crystal, symmetry, case, functional, remark, result, observed
YAl, Cmcm, "(001) surface, 11.0 Å film", HSE06, -, theoretical electronic band gap 0.00 eV, -
SnAu₇Ba₂, "P4̄m2, #115", "germanium substitutional on tin (GeSn), substitution level 1/4", r2SCAN, -, DOS near E_F (about ±0.4 eV) 0.327 states/eV per atom, -
Ag5Al2, R-3m, "(0001) surface, 15.8 Å film", r²SCAN+D3(BJ)-ATM, -, DOS near E_F (about ±0.2 eV) 0.266 states/eV per atom, -
(0 0 1) rock-salt neptunium monosulfide surface, -, 5.4-Å-thick slab, MACE-MPA-0 (machine-learned potential), -, E_surf 0.82 J/m², -
LiNa₂Cs₂Br₅, "C2/m, #12", -, r2SCAN, -, formation energy per atom -1.93 eV atom⁻¹, -
orthorhombic lanthanum titanium trioxide, -, "strontium substitutional on lanthanum (SrLa), substitution level 1/8", PBEsol, -, DOS near E_F (about ±0.4 eV) 0.432 states/eV per atom, -
AlAg₃, "R3̄m, #166", -, r2SCAN, -, unit-cell parameter a 2.912 Å; c 54.98 Å; ρ_calc 8.651 g/cc; mean NN distance 2.803 Å; smallest interatomic separation 2.767 Å, "AlAg3 (Mn type (cP20), P4332): density = 8.7 g/cm³"
BiAuLa, "P6₃/mmc, #194", "palladium substitutional on gold (PdAu), substitution level 1/12", r2SCAN, -, energy of substitution -0.11 eV, -
(0001) Au₃V surface, "P6₃/mmc, #194", 4.6-Å-thick slab, PBEsol+SOC, not the ground state, net magnetic moment μ 0.71 μB/atom, -
Bi₂Pt₇CaP₂, "I4/mmm, #139", "neutral calcium-on-bismuth antisite defect (CaBi), calculated in a cell of 24 atoms", HSE06, -, DOS near E_F (about ±0.4 eV) 0.299 states/eV per atom, -
D022 vanadium trialuminide, "I4/mmm, #139", -, HSEsol, -, DOS near E_F (about ±0.4 eV) 0.188 states/eV per atom, -
Sc4SiTe3, P2/c, -, r2SCAN, -, unit-cell parameter a 7.145 Å; cell length b 8.233 Å; c 7.040 Å, -
Zn₂Co₅Mn, "I4/mmm, #139", -, PBEsol, -, cell volume per atom 11.1 Å3/atom, -
LuH₂Br, "R3̄m, #166", "two-dimensional crystal, 1 layer thick", PET-OMAD-S+D3(BJ) (machine-learned potential), -, formation energy per atom -1.00 eV atom⁻¹, -
InMn₇Ti, "Imm2, #44", -, MACE-MPA-0 (machine-learned potential), doubtful: it relaxed to a cell whose proportions differ from the given one's by over 8%, K_0 128 GPa, -
chalcopyrite cadmium germanium diarsenide, -, "platinum substitutional on germanium (PtGe), substitution level 1/8", HSE06, -, energy of substitution 1.16 eV, -
trirutile-type magnesium ditantalate, -, "zirconium substitutional on tantalum (ZrTa), substitution level 1/8", LDA, doubtful: it includes the strain energy of another functional's geometry, energy of substitution 1.12 eV, -
(0 0 1) Zn₅MnHf₆ surface, "Immm, #71", 20.5-Å-thick slab, HSE06, -, theoretical electronic band gap 0.00 eV, -
Sn2SSe3, Pmn21, -, rev-vdW-DF2, -, cell volume per atom 25.7 Å3/atom, -
Ga₃In₄Te₆Se, "P1̄, #2", -, r2SCAN, -, formation energy per atom -0.33 eV atom⁻¹, -
Ga₃Rh₂RuSc₃, "P6̄2m, #189", -, PBEsol, -, lowest Γ-point phonon frequency excluding acoustic modes (imaginary reported as negative) 65.72 cm-1, -
(112̄0) AlIn₃N₃P surface, "P3m1, #156", 8.9-Å-thick slab, MS-PBEl, -, electron affinity 4.30 eV, -
magnesium monoxide (MgO), -, "rhenium substitutional on magnesium (ReMg), substitution level 1/27", r2SCAN, -, energy of substitution 8.04 eV, -
Ta3Nb5As3P5, Cm, "neutral H interstitial, 32-atom cell, from the pure elements", N12, doubtful: it includes the strain energy of another functional's geometry, energy of formation -0.07 eV, -
(112̄0) Ti₆NO₂ surface, "P3̄1m, #162", 7.7-Å-thick slab, PBEsol+U, doubtful: it includes the strain energy of another functional's geometry, E_surf 2.78 J/m², -
(112̄0) AlGa₂Ni₂ surface, "P3̄m1, #164", 4.0-Å-thick slab, r2SCAN, -, electron work function 4.70 eV, -
CaSrF₂, "R3̄m, #166", -, PBEsol, -, C44 22.78 GPa; ν_VRH 0.297, -
(1 1 0) half-Heusler IrTaGe surface, -, 12.6-Å-thick slab, r2SCAN, -, mean NN distance 2.541 Å; z_max − z_min of the slab's atomic positions 10.73 Å; smallest interatomic separation 2.481 Å, -
Hf₈CN₅, "Cm, #8", "neutral missing hafnium atom (VHf) (site 6 of 8), calculated in a cell of 28 atoms", HSE06, -, DOS near E_F (about ±0.4 eV) 0.304 states/eV per atom, -
silver aluminium oxide (AgAlO₂), "P6₃/mmc, #194", "lead substitutional on aluminum (PbAl), substitution level 1/8", HSE06, -, theoretical largest gap near E_F 1.575 eV; theoretical E_gap (HOMO-LUMO) 0.000 eV, "undoped AgAlO2 (orthorhombic β, Pna21): band gap = 2.95 eV"
Ni₈Co₄Fe₃Mn, "Pmm2, #25", -, HSE12, doubtful: the cell isn't fully relaxed, DOS near E_F (about ±0.4 eV) 0.242 states/eV per atom; electron spin polarization in an energy window around E_F -24.89 %; max. atomic spin moment m_s 4.035 μ_B, -
Sn₇Si₉, "Cm, #8", "neutral tin-on-silicon antisite defect (SnSi) (site 2 of 9), supercell of 48 atoms, under silicon-rich conditions", HSE06, doubtful: it includes the strain energy of another functional's geometry, energy of formation -0.33 eV, -